| compound | space group | case | theory | remark | E$_{surf}$ [J m-2] |
|---|---|---|---|---|---|
| potassium sodium mercury arsenide (K$_2$Na$_2$HgAs$_2$) | R-3m | (11-20) slab, 5.3 Å thick film | r2SCAN+D3(BJ)-ATM | - | 0.3 |
| strontium silver chromium telluride (SrAgCrTe$_3$) | P2$_1$/m | (010) slab, 8.4 Å thick film | PET-OMat-S (machine-learned potential) | - | 0.4 |
| AlB2-type B$_2$Mg(10-11) surface | P6/mmm | 12.7 Å thick film | HSE06 | doubtful: it includes the strain energy of another functional's geometry | 1.9 |
| CdPb$_3$SSe$_3$(010) surface | Cm | 4.2 Å thick film | HSE06 | - | 0.1 |
| intermetallic Sc$_2$RuNi(110) surface | Fm-3m | 6.7 Å thick film | PBEsol | - | 1.9 |
| MgIr2 | P63/mmc | (10-10) surface, 4.5 Å film | HSE06 | doubtful: it includes the strain energy of another functional's geometry | 2.0 |
| ordered BeHg$_{0.5}$Zn$_{1.5}$S$_3$(100) surface | C2 | 16.7 Å thick film | MS1 | doubtful: it includes the strain energy of another functional's geometry | 0.5 |
| intermetallic MnNi$_5$(100) surface | Cmmm | 3.5 Å thick film | vdW-DF-cx | doubtful: it includes the strain energy of another functional's geometry | 2.9 |
| GeLa$_6$Se$_5$(010) surface | C2/m | 6.4 Å thick film | HISS | doubtful: it includes the strain energy of another functional's geometry | 0.8 |
| ordered Mg$_{0.5}$Cd$_{0.5}$S$_{0.5}$Se$_{0.5}$(010) surface | Cm | 6.3 Å thick film | PET-OMAD-S (machine-learned potential) | - | 0.4 |
| lanthanum silver silicide (LaAg$_2$Si$_2$) | I4/mmm | (100) slab, 4.3 Å thick film | PET-OMat-S (machine-learned potential) | - | 1.1 |
| CeCuOTe(100) surface | P4/nmm | 6.0 Å thick film | r2SCAN | - | 0.6 |